crystal & space group & case & method & remark & ZPL (h⁺ capture at q = 0) [eV] & lattice relaxation energy for hole capture by the 0 charge state [eV] & mean energy of the phonons coupled to hole capture by a centre of charge 0 [meV] & lower bound on the Huang–Rhys factor S for hole capture in charge state 0 & classical activation barrier to radiationless hole capture at a centre of charge 0 [eV] & FWHM at 300 K of the luminescence from hole capture by a centre of charge 0 [eV] \\
\hline
cubic ordered AlSb0.125As0.875 & F-43m, no. 216 & Ru_i, ordered alloy & r²SCAN with HSE06 band edges & a lower state may be missing & 0.89 & 0.14 & 35 & 4.0 & 0.99 & 0.22 \\